Computed values

| Compound | System | Theory | Remark | Most stable charge state from VBM to CBM of ML WS$_{2}$ [e] |
|---|---|---|---|---|
| an O dangling bond (backed by three Hf) near the interface of amorphous HfO2 on monolayer WS2 | 1.5 Å into the amorphous HfO2 from interface 2 | r²SCAN+rVV10 | one site in one model; shallow levels aren't counted | -1 |